First-principles data

Task: estimate the GW (G₀W₀@r2SCAN) result for Se substituting for N (site 1 of 4) in Hf3N2O3 (space group Cm) (1 in 8).
Answer: computed energy of the lowest unoccupied state relative to the highest occupied state 1.388 eV

Task: estimate the r2SCAN result for a neutral missing Ge atom (site 7 of 7) in Sn₇Ge₇Si₂ (space group No. 156) (48 atoms/cell).
Answer: computed energy of the lowest unoccupied state relative to the highest occupied state 0.000 eV

Task: estimate the PBEsol+D3(BJ) result for a Bi-for-Se substitution (6-fold site) in BaCu₄Se₃ (space group No. 63) (1 of 12 replaced).
Answer: computed energy of the lowest unoccupied state relative to the highest occupied state 0.000 eV

Task: estimate the SG4 result for Cd2Hg4ZnTe7 (space group Cm).
Answer: computed energy of the lowest unoccupied state relative to the highest occupied state 0.000 eV

Task: estimate the B3LYP result for neutral interstitial I in Ra₂AsI (space group No. 166) (28 atoms/cell).
Answer: computed energy of the lowest unoccupied state relative to the highest occupied state 1.281 eV and net spin magnetization integrated over the cell 1 Bohr magnetons

Q: What does HSE06 give for stannite CZGSe?
A: The computed energy of the lowest unoccupied state relative to the highest occupied state is 0.891 eV.

Task: estimate the r2SCANh result for Hg₃SeTe₂ (space group No. 44) (remark: doubtful).
Answer: computed energy of the lowest unoccupied state relative to the highest occupied state 0.177 eV

Task: estimate the r2SCAN result for an In-for-Cd substitution in Mg₂CdZnTe₄ (space group No. 121) (1 of 4 replaced).
Answer: computed energy of the lowest unoccupied state relative to the highest occupied state 0.000 eV

Q: What does HSE06 give for Nb substituting for V in MgVO3 (space group Cmcm) (1 in 8)?
A: The computed energy of the lowest unoccupied state relative to the highest occupied state is 1.854 eV, the net spin magnetization integrated over the cell is 8 Bohr magnetons and the maximum local spin moment is 1.064 Bohr magnetons.

Task: estimate the HSE06 result for Sc₂VO₅ (space group No. 82).
Answer: computed energy of the lowest unoccupied state relative to the highest occupied state 0.484 eV and maximum local spin moment 1.018 Bohr magnetons

Q: What does r2SCAN+rVV10 give for Pt₇SbS₈ (space group No. 1) (pair in the far arrangement)?
A: The computed energy of the lowest unoccupied state relative to the highest occupied state is 0.000 eV.

Q: What does RS-DDH give for a neutral missing Cu atom in Li₂Cu₂TeO₆ (space group No. 12) (33 atoms/cell) (remark: doubtful: the step to a band edge, which was taken from another method's bands, may not hold here)?
A: The computed energy of the lowest unoccupied state relative to the highest occupied state is 0.000 eV.

Task: estimate the B3LYP result for a neutral missing Mg atom (site 1 of 2) in MgHg₂Te₃ (space group No. 156) (48 atoms/cell).
Answer: computed energy of the lowest unoccupied state relative to the highest occupied state 0.000 eV

Q: What does PBEsol give for a Te-for-Br substitution in Tl₂PdCl₃Br (space group No. 38) (1 of 4 replaced)?
A: The computed energy of the lowest unoccupied state relative to the highest occupied state is 0.000 eV.

Task: estimate the PBEsol result for a S-for-N substitution in ThCdNAs (space group No. 166) (1 of 8 replaced).
Answer: computed energy of the lowest unoccupied state relative to the highest occupied state 0.000 eV

Q: What does HSE06 give for In substituting for Cd in CdZn3S2Se2 (space group Cm) (1 in 4) (remark: doubtful: a missing or small moment may come from starting with too little spin, or none)?
A: The computed energy of the lowest unoccupied state relative to the highest occupied state is 0.000 eV.

Q: What does PBEsol give for neutral interstitial Si in Hf₂ZrPd₄Si₄ (space group No. 12) (33 atoms/cell)?
A: The computed energy of the lowest unoccupied state relative to the highest occupied state is 0.000 eV.

Q: What does WC give for an Y-for-Cr substitution in hexagonal chromium disilicide (x_Y = 16.7%)?
A: The computed energy of the lowest unoccupied state relative to the highest occupied state is 0.000 eV.

Task: estimate the HSE06 result for Sb substituting for S (site 5 of 5) in Cd4Zn2S5Te (space group P1) (1 in 10).
Answer: computed energy of the lowest unoccupied state relative to the highest occupied state 0.000 eV

Q: What does HSE06 give for a neutral S vacancy (site 3 of 5) in a sheet of Hf2TiS5Se (27-atom cell)?
A: The computed energy of the lowest unoccupied state relative to the highest occupied state is 0.677 eV, the net spin magnetization integrated over the cell is 2 Bohr magnetons and the maximum local spin moment is 0.749 Bohr magnetons.

Q: What does r2SCAN give for Si substituting for As in In6AsSb5 (space group C2) (1 in 4)?
A: The computed energy of the lowest unoccupied state relative to the highest occupied state is 0.000 eV.

Q: What does MS-B86bl give for a neutral W vacancy (site 2 of 3) in W3MoSSe7 (space group Pm) (24-atom cell)?
A: The computed energy of the lowest unoccupied state relative to the highest occupied state is 0.000 eV.

Q: What does HSE12 give for a Fe-for-Ni substitution (site 2 of 2) in kagome-staircase nickel orthovanadate (1 of 6 replaced)?
A: The computed energy of the lowest unoccupied state relative to the highest occupied state is 2.778 eV, the net spin magnetization integrated over the cell is 14 Bohr magnetons and the maximum local spin moment is 3.572 Bohr magnetons.

Q: What does WC give for a Bi-for-As substitution in silver tetrathioarsenate (Ag₃AsS₄) (space group No. 31) (x_Bi = 25%)?
A: The computed energy of the lowest unoccupied state relative to the highest occupied state is 0.064 eV.